At the r2SCAN-D4//PBE0-D3(BJ) level, the gas-phase reaction SeBr2 + H2O → SeBr(OH) + HBr (remark: not checked against measurements) shows an enthalpy of reaction at 298 K of 60.0 kJ/mol. According to CCSD(T)//PBE0-D3(BJ), the gas-phase reaction PdCp(allyl) + H2O → PdCp(OH) + propene (remark: not checked against measurements; a ground state's spin is unsure) has an enthalpy of reaction at 298 K of 181.9 kJ/mol.